DFT results

Boltzmann equation in the hybrid HSE06, with Cr's mass set to 27 predicts that Cr$_2$O$_5$Si (P$\bar{1}$, no. 2) (temperature: 600, mass of: Cr, mass: 27.0) has a mean frequency-normalised phonon broadening at 600 K from HSE06 Boltzmann transport with one element's atomic mass artificially changed of 1.19 %, a proportion of lattice thermal conductivity due to interband phonon tunnelling at 600 K (Boltzmann transport, HSE06, modified mass for one element) of 6.71 %, a four-phonon scattering fraction for heat-carrying phonons at 600 K (BTE, HSE06, one element's mass changed) of 4.0 % and a median mean free path for heat conduction at 600 K from the phonon Boltzmann equation with HSE06 and a modified mass for one element of 49.5 nm.